Computed values

the overall ALD reaction Mo(CH2CHCHCH2)3(g) + 3 CH3CH(CH3)OH(g) → Mo(s) + 3 CH3C(CH3)O(g) + 6 C2H4(g) was studied in ωB97M-V with measured sublimation enthalpies (remark: this method missed its lab check), where its reaction enthalpy ΔH at T = 298 K equals 0.78 eV.

the reaction 1/2 [RuF5]2(g) + 5/4 SiH4(g) → Ru(s) + 5/4 SiF4(g) + 5/2 H2(g) was studied in ωB97M-V with measured sublimation enthalpies (remark: this method missed its lab check), where its reaction enthalpy ΔH at T = 298 K equals -11.55 eV.